formula & space group & method & remark & ε(0) \\
\hline
Mg$_{3}$HgS$_{2}$Se$_{2}$ & P3m1 & PBEsol & doubtful & 10 \\